First-principles data

compound & symmetry & case & theory & remark & result \\
\hline
InGa5AlAs7 & Cm & S substituting for As (site 7 of 7), 1 in 21 & r2SCAN+D4 & doubtful & substitutional energy 0.53 eV \\
WNb$_{2}$TaS$_{8}$ & R3m & Ta$_{Nb}^{0}$ center (site 2 of 2), 36-site supercell & SCAN+rVV10 & - & density of states within about 0.4 eV of the Fermi energy 0.501 states/eV per atom \\